Calculated properties

- oxygen vacancy near the a-HfO₂/a-Al₂O₃ interface, a-Al₂O₃ side, 5.1 Å from interface 2, site with 3 Al nearest neighbors: HISS (remark: one site in one model; a metastable level in HSE06; not converged with the cell's size; a lower structure may be missing; the same calculation in HSE06 missed its lab check) ε(+2/+1) − E_VBM, a-HfO₂ 4.21 eV
- interstitial O near the interface of amorphous HfO2 on amorphous SiO2, 1.8 Å into the amorphous HfO2 from interface 2, bonded to 4 Hf at charge +2, bonded to 2 Hf + 1 Si at charge -2: TASK (remark: one site in one model; includes a wider rearrangement of the stack; the defect moves or rebonds away from this site; not converged with the cell's size; the same calculation in HSE06 missed its lab check) ε(+2/0) − E_VBM, a-HfO₂ 0.50 eV